First-principles data

We ran scalar-relativistic MP2 on a single gas-phase pair of neutral Pt and Pb atoms (lowest electronic state found, head-on collision, by centre-of-mass energy) (remark: not checked against measurements) and found that its distance of closest approach (at 300 eV) is 1.058 Å.

When an isolated system of two neutral mercury atoms (lowest electronic state found, head-on collision, by centre-of-mass energy) is calculated with scalar-relativistic ωB97M-V (remark: not checked against measurements), the distance of closest approach (at 1 eV) is 2.450 Å, the distance of closest approach (at 3 eV) is 2.188 Å, the distance of closest approach (at 10 eV) is 1.896 Å, the distance of closest approach (at 30 eV) is 1.629 Å, the distance of closest approach (at 100 eV) is 1.330 Å and the distance of closest approach (at 300 eV) is 1.065 Å.

We ran scalar-relativistic LDA on a single gas-phase pair of neutral Ar and Sr atoms (lowest electronic state found, head-on collision, by centre-of-mass energy) (remark: not checked against measurements) and found that its distance of closest approach (at 1000 eV) is 0.542 Å and its distance of closest approach (at 3000 eV) is 0.3694 Å.

When a single gas-phase pair of neutral Mg and Re atoms (lowest electronic state found, head-on collision, by centre-of-mass energy) is calculated with scalar-relativistic LDA (remark: not checked against measurements; lacks spin-orbit coupling, which matters here), the distance of closest approach (at 1 eV) is 2.069 Å, the distance of closest approach (at 3 eV) is 1.852 Å, the distance of closest approach (at 10 eV) is 1.568 Å, the distance of closest approach (at 30 eV) is 1.293 Å and the distance of closest approach (at 100 eV) is 1.013 Å.